Computed values

BaMoSbO6 (space group #163) was studied in PET-OMat-S (machine-learned potential), where its single-crystal elastic constant C44 equals 31.97 GPa, its VRH Poisson's ratio equals 0.330, its polycrystalline longitudinal elastic wave velocity v_l equals 5.009 km s⁻¹, its v_t (polycrystal) equals 2.525 km s⁻¹ and its Debye temperature from elastic wave velocities equals 332.6 K.